{"formula": "gaseous RuCl2⁻", "case": "quartet, anion of: ruthenium dichloride", "xc": "ωB97X-D3(BJ)", "ruthenium–chlorine distance (centre to ligand) [Å]": 2.312, "∠Cl–Ru–Cl [degrees]": 180}
{"formula": "reaction Ir(acac)* + O* → Ir(CH3C(O)CC(CH3)O)* + OH* on Ir(211)", "case": "acac: acetylacetonate", "xc": "rev-vdW-DF2", "d_TS(C-H), breaking bond [Å]": 1.55, "length of the forming H-O bond in the transition state [Å]": 1.12, "magnitude of the TS imaginary frequency with the slab atoms held fixed [cm^-1]": 710, "Q_ads^TS (Bader, net) [e]": -0.93, "ΔZPE‡ (forward) [eV]": -0.18}
{"formula": "thin melt-quenched Al₂O₃ film on fcc Al(111)", "case": "layer of 50 atoms per nm², mean of 2 samples, 111 Å² surface cell", "xc": "DFT-r2SCAN", "remark": "a learned potential made the layer", "mean adsorbate–surface bond length d(Al–Al) [Å]": 2.67, "mean length of the Al–O bonds joining the added atoms to the substrate [Å]": 1.84}
{"formula": "Rh5Ge3", "sg": "Pbam", "case": "r2SCAN structure, axes c < a < b", "xc": "LAK", "ballistic conductance per unit area across the (001) plane [×10¹⁵ S/m²]": 0.427, "ballistic conductance per unit area across the (100) plane [×10¹⁵ S/m²]": 0.395, "ballistic conductance per unit area across the (010) plane [×10¹⁵ S/m²]": 0.301, "ballistic conductance per unit area across the (110) plane [×10¹⁵ S/m²]": 0.373, "ballistic conductance per unit area across the (101) plane [×10¹⁵ S/m²]": 0.419, "ballistic conductance per unit area across the (011) plane [×10¹⁵ S/m²]": 0.418}
{"formula": "dried amorphous SiO2, with strained, exposed Si and 1.4 free OH per nm²", "case": "C atom (bonded to 3 H and C; one of 3 alike) of intact adsorbed (2,4-dimethylpentadienyl)(ethylcyclopentadienyl)ruthenium, coverage 0.69 per nm²", "xc": "PBEsol ΔSCF on r²SCAN+rVV10 geometries", "remark": "its lab check passed, but had no case like this; one small patch, and a learned potential made the glass; the surface is metastable, as it has a lower form", "BE(C 1s) relative to E_vac of the surface prior to adsorption (single-line experimental calibration) [eV]": 291.24}
{"formula": "In-Ga-Zn oxide (amorphous, 3:1:2 metal atomic ratio)", "case": "In atom (bonded to 6 O at 2.07 to 2.49 Å), defect-free, quenched sample 3", "xc": "DFT-r2SCAN", "remark": "such values missed their lab check, which had only other elements; a learned potential made the glass", "C_Q (e²qQ/h) of ¹¹⁵In [MHz]": 282, "η_Q": 0.30}
{"formula": "Pt_3 on single-layer WS₂", "case": "unreacted with the surface", "xc": "DFT-PBEsol", "remark": "the same calculation in r2SCAN+rVV10 missed its lab check", "energy of the heaped or upright form less the flat-lying form [eV]": -0.71}
{"formula": "pair of neutral Sr and Y atoms in vacuum", "case": "lowest electronic state found, relative to the separate atoms", "xc": "scalar-relativistic ωB97M-V", "remark": "not checked against measurements", "interatomic potential at 0.7 Å [eV]": 740.7, "interatomic potential at 0.8 Å [eV]": 471.5, "interatomic potential at 0.9 Å [eV]": 310.4, "interatomic potential at 1 Å [eV]": 207.9, "interatomic potential at 1.1 Å [eV]": 141.8, "interatomic potential at 1.2 Å [eV]": 97.08}
{"formula": "NO adsorbed on the Mo (111) facet", "xc": "RPBE//rev-vdW-DF2", "remark": "the same calculation in rev-vdW-DF2 missed its lab check on binding energies", "ΔG_ads (harmonic approximation, 200 °C, 10 Pa) [eV]": -1.46, "ΔG_ads (harmonic approximation, 300 °C, 10 Pa) [eV]": -1.20, "ΔG_ads (harmonic approximation, 400 °C, 10 Pa) [eV]": -0.95}
{"formula": "zinc blende SiGe", "sg": "F-43m", "case": "Hᵢ-V_Si associate, an ordered alloy, charge 0, spin 1/2, about Cs symmetry, nucleus: Si with 4 Ge at 2.40 to 2.41 Å, 2.4 Å from the atom with the most spin, mean of 2 alike", "xc": "PBEsol on HSE06 geometries", "Voronoi spin population of the atom [electrons]": 0.040}
{"formula": "H-loss channel forming RhHCl⁻ in DEA to gaseous RhH₂Cl", "xc": "CCSD(T)//ωB97X-D3(BJ)", "remark": "not checked against measurements; a species has a lower, rearranged form", "reaction threshold energy from thermochemistry at 0 K [eV]": 0.61}
{"formula": "the aqueous half-reaction [Co(H3SiO4)(H2O)5]²⁺ + e⁻ ⇌ [Co(H3SiO4)(H2O)5]⁺", "case": "ligand, in any protonation state: silicate", "xc": "r²SCAN-D4/SMD//B3LYP-D4 with no outer waters and a literature proton hydration energy", "remark": "the same calculation in ωB97M-V/SMD missed its lab check; the method's mean absolute error on like measurements is 0.26 V", "standard-state reduction potential referenced to SHE [V]": 1.39}
{"formula": "loss of O⁻ from Zr(O)H on gas-phase electron attachment to leave neutral ZrH", "xc": "B2GP-PLYP-D3(BJ)//ωB97X-D3(BJ)", "remark": "not checked against measurements; a ground state's spin is unsure", "reaction threshold energy from thermochemistry at 0 K [eV]": 6.78}
{"formula": "H-covered Si(110)", "case": "reaction GeH4(g) + H* → GeH3* + H2(g) (exchange with a surface group; the molecule's Ge atom gives one of its own H atoms to the leaving group, and takes the surface's) at a surface Si atom, 1.25 nm² cell", "xc": "transition-state theory on r²SCAN+rVV10", "remark": "not checked against measurements", "log10(rate/s⁻¹) per free site from the gas at 1 Torr, 400 °C": -9.2, "log10(rate/s⁻¹) per free site from the gas at 1 Torr, 600 °C": -5.8, "log10(rate/s⁻¹) per free site from the gas at 1 Torr, 800 °C": -3.6, "log10(rate/s⁻¹) per free site from the gas at 1 Torr, 1000 °C": -2.1}
{"formula": "gaseous InHCl⁺", "case": "singlet, cation of: chlorohydridoindium", "xc": "ωB97X-D3(BJ)", "harmonic frequency 1 of 4 (lowest to highest) [cm^-1]": 440, "harmonic frequency 2 of 4 (lowest to highest) [cm^-1]": 443, "harmonic frequency 3 of 4 (lowest to highest) [cm^-1]": 464, "harmonic frequency 4 of 4 (lowest to highest) [cm^-1]": 2074}
{"formula": "surface-hydroxylated (0001) α-Al₂O₃ (areal density of bridging OH = 15.3 nm⁻²)", "case": "Mg atom (in C5H5Mg; bonded to 5 C, and to 3 O of the surface) of the adsorbed product of the step O-H* + MgCp2 → O-Mg(C5H5)* + CpH, coverage 0.73 per nm²", "xc": "r²SCAN ΔSCF on r²SCAN+rVV10 geometries", "remark": "not checked against measurements; the product may have lower forms", "core-level Mg 2p3/2 binding-energy shift (relative to Mg bonded to 10 C in gaseous MgCp2) [eV]": -2.84, "initial-state part of the Mg 2p3/2 shift (relative to Mg bonded to 10 C in gaseous MgCp2) [eV]": -2.27, "final-state (screening) part of the Mg 2p3/2 shift (relative to Mg bonded to 10 C in gaseous MgCp2) [eV]": -0.57}
{"formula": "zinc blende InP", "sg": "F-43m", "case": "Gd_In defect, neutral", "xc": "PBEsol (partly with r²SCAN force constants) + T-matrix and Boltzmann transport", "remark": "the same calculation in r2SCAN missed its lab check", "defect concentration giving Δκ_L/κ_L,0 = −10% at 300 K [per cm³]": 1.3e+18, "defect concentration giving Δκ_L/κ_L,0 = −50% at 300 K [per cm³]": 3.6e+19}
{"formula": "gas-phase dissociative electron attachment e⁻ + CF3CF2CH3 → CF3CF2CH2⁻ (much stretched) + H", "case": "parent molecule: 1,1,1,2,2-pentafluoropropane", "xc": "ωB97M-V//ωB97X-D3(BJ)", "remark": "not checked against measurements", "reaction threshold energy from thermochemistry at 0 K [eV]": 2.73}
{"formula": "an O vacancy holding one H in amorphous In-Zn oxide (In:Zn = 1:2)", "case": "mean over sites", "xc": "DFT-HSE06", "remark": "a learned potential made the glass; not checked against measurements; the RPA puts such levels lower in energy; some of its traps are shallow in r2SCAN, and may ionise in a larger cell", "trap depth E_c − E_t (+1/-1) [eV]": -0.99, "CTL (+1/-1) depth from the CBM, including any downhill hop at each charge [eV]": -1.03}
{"formula": "substrate-free ZrO₂ film 3 cation layers thick, cut parallel to the (-111) plane of the monoclinic P21/c crystal", "case": "in-plane lattice relaxed, with areas as cut, bare", "xc": "one-shot HSE06 on r²SCAN+rVV10 orbitals and geometries", "remark": "not checked against measurements", "γ_surf (mean of both faces) [J/m^2]": 0.99, "energy difference E − E_m (m: bulk monoclinic P21/c phase) [meV per cation]": 457.7}
{"formula": "amorphous In-Ga-Zn oxide (In:Ga:Zn = 2:2:1)", "case": "Zn atom (bonded to 4 O at 1.95 to 2.01 Å), defect-free, quenched sample 7", "xc": "LAK on r²SCAN geometries", "remark": "such values missed their lab check; a learned potential made the glass; the sign means little, as η is near 1", "⁶⁷Zn quadrupole coupling constant (C_Q) [MHz]": -12.0}
{"formula": "amorphous SiCN:H dielectric whose H atomic fraction is 39% (represented by Si₃₆N₂₂C₂₈H₅₄)", "case": "reaction Si-C + NH3 → Si-NH2 + H-C of one molecule with one Si-C bond, at one 1.96 Å bond picked for a low transition state, with the attacked Si bonded to 1 N and 3 C, and the leaving C to 1 H and 3 Si at angles of 102°, 111° and 121° to the bond, at the transition state", "xc": "r²SCAN+rVV10", "remark": "the glass is a bond-switching model", "imaginary vibrational frequency with the remaining glass atoms frozen [cm^-1]": 141, "distance between the attacked Si and the leaving C [Å]": 3.01, "Si–N distance (attacked atom to the molecule's N) [Å]": 1.89, "N(molecule)–H(transferred) distance [Å]": 1.03, "C(leaving)–H(transferred) distance [Å]": 2.03}
{"formula": "O vacancy in amorphous In–Ga–Zn–O with a cation ratio In:Ga:Zn of 2:1:3", "case": "162-atom sample no. 4", "xc": "HISS", "remark": "a learned potential made the glass; not checked against measurements; corrected for the glass's own relaxation", "macroscopic migration barrier, highest saddle on the easiest long-range path minus deepest-site energy, q = +2 [eV]": 1.94}
{"formula": "H-decorated O vacancy near the interface of amorphous SiO₂ on amorphous InGaZnO₄ (interface model 2)", "case": "0.4 Å into the amorphous SiO2 from interface 1", "xc": "DFT-r2SCAN", "remark": "one site in one model; one charge is only metastable; the same calculation in HSE06 missed its lab check", "defect level (0/-1) above E_V of a-InGaZnO₄ [eV]": 1.65}
{"formula": "outward diffusion of O at the Al/Sc-terminated Al3Sc(111) surface", "case": "the most weakly bound atom of an adsorbed layer of 10.3 O atoms/nm² (9 per cell), with the others left on the surface, from its most stable site 2.15 to 4.3 Å deep to that up to 2.15 Å deep", "xc": "RPBE + harmonic transition-state theory on rescaled rev-vdW-DF2 geometries and vibrations", "remark": "not checked against measurements; the layer reconstructs the surface, and other reconstructions may be lower; a lower minimum on the inner side makes the barrier from there higher", "log₁₀ k (T = 200 °C, k in s⁻¹)": 9.1, "log₁₀ k (T = 300 °C, k in s⁻¹)": 9.8, "log₁₀ k (T = 400 °C, k in s⁻¹)": 10.3}
{"formula": "Ir(CH₂CHCH₂)(CO)₂* on Si-terminated IrSi(011) (setting with b < a < c)", "xc": "r²SCAN+rVV10//rev-vdW-DF2", "remark": "the same calculation in rev-vdW-DF2 missed its lab check", "ΔE_form (ref. Ir(s), CH₄(g), H₂O(g), H₂(g)) [eV]": 5.32}
{"formula": "gas-phase reaction HfCp2Cl2 + Si(O)(OSiH3)2 → Hf(OSiCl(OSiH3)2)Cp2Cl", "case": "second reactant: a molecular model of a silanone, which is an Si=O; surface modeled: silica", "xc": "collision theory for hard spheres 5 Å across", "remark": "not checked against measurements; no saddle was found, and the real rate may be far lower", "log10 of an upper bound on the high-pressure-limit rate coefficient in cm³ molecule⁻¹ s⁻¹ at 100 °C": -9.7, "log10 of an upper bound on the high-pressure-limit rate coefficient in cm³ molecule⁻¹ s⁻¹ at 200 °C": -9.6, "log10 of an upper bound on the high-pressure-limit rate coefficient in cm³ molecule⁻¹ s⁻¹ at 300 °C": -9.6, "log10 of an upper bound on the high-pressure-limit rate coefficient in cm³ molecule⁻¹ s⁻¹ at 400 °C": -9.5}
{"formula": "InGaZnO₄ (amorphous)", "case": "Zn atom (bonded to 4 O; 3.39 Å from the defect) at an O vacancy holding one H (charge -1; as H on metal; the missing O was bonded to 3 In and 1 Zn; nearest metals Zn at 1.5 Å, Zn at 1.7 Å, Zn at 1.8 Å, Zn at 2.4 Å and Zn at 3.2 Å)", "xc": "DFT-r2SCAN", "remark": "not checked against measurements; a learned potential made the glass; metals trap two of the electrons, and in HSE06 such forms are almost never as stable as charge +1; includes a lasting rearrangement of the glass; without the cell's charged background, about 0.2 eV higher per unit of positive charge; with the core hole its sign may differ", "initial-state contribution to the Zn 1s binding energy shift from the average over Zn atoms in the defect-free film [eV]": -0.02, "initial-state Zn 1s core-level binding energy shift relative to the same atom in the defect-free structure [eV]": 0.03}
{"formula": "the reaction Hf(N(CH3)2)(NH2)* + H* → Hf(NH2)* + HN(CH3)2* on Hf/N-terminated HfN(100)", "xc": "r²SCAN+rVV10//rev-vdW-DF2", "remark": "the same calculation in rev-vdW-DF2 missed its lab check; the program warned about an electronic state; the saddle is only one stage's, and another may be higher; DFT didn't follow the whole path", "activation energy relative to the separately adsorbed reactants [eV]": 2.91}
{"formula": "4H-SiC", "case": "Oᵢ-Hᵢ associate, 4H polytype, charge -1, atom: C with 1 O at 1.41 Å and 3 Si at 1.85 to 1.86 Å, 1.4 Å from the defect", "xc": "HSE06 ΔSCF on r²SCAN geometries", "remark": "such values missed their lab check", "ΔE_B(C 1s) relative to the same site in the perfect lattice [eV]": 0.61, "C 1s XPS chemical shift vs. the mean of all carbon sites in the defect-free crystal [eV]": 0.64}
{"formula": "Rh on Ta's site in amorphous Ta50C25N25", "case": "mean over sites", "xc": "PBEsol on r²SCAN geometries", "remark": "not checked against measurements; a learned potential made the glass; some hops end in hardly any well; sites were chosen for an easy hop of the host's atom", "vacancy exchange barrier with a neighboring Ta vacancy [eV]": 0.63, "ΔE_a vs Ta self-diffusion, vacancy hop (barrier difference − binding) [eV]": -0.17}
{"formula": "Ga-Zn-O in the amorphous phase (Ga:Zn at. ratio 1:5)", "case": "O atom (bonded to 4 Zn; 2.78 Å from the defect) at an O vacancy holding one H (charge -1; as H on metal; the missing O was bonded to 4 Zn; nearest metals Zn at 1.4 Å, Zn at 1.6 Å, Zn at 1.8 Å, Zn at 2.2 Å and Zn at 3.6 Å)", "xc": "HSE06 on r²SCAN geometries", "remark": "such values missed their lab check; a learned potential made the glass; metals trap two of the electrons, and in HSE06 such forms are almost never as stable as charge +1", "oxygen-17 quadrupolar coupling C_Q [MHz]": -2.25}